According to r2SCAN+rVV10, Na3DyCl6 in P21/c has a number of electrons in occupied 5d states per Dy atom of 1.7, a number of electrons in occupied 3p states per Cl atom of 5.6 and an occupied Cl 3p band centre relative to the VBM of -1.07 eV.